Computed values

[DFT (PBE)] Nb1 W1 [P21/m]: lattice parameter a = 2.802 Å, lattice parameter b = 4.562 Å, c-axis lattice parameter = 5.383 Å, density = 13.56 g/cc, mean distance to the closest neighbouring atom = 2.780 Å, conventional unit-cell parameter β = 99.89 degrees